Computed values

With PET-OMat-S (machine-learned potential), we obtain for delta1-MoN (11-20) (7.2-Å-thick slab) a surface energy of 1.73 J/m². With LDA, we obtain for Hf6CoNi3Si6 (Cm) a theoretical band gap of 0.00 eV.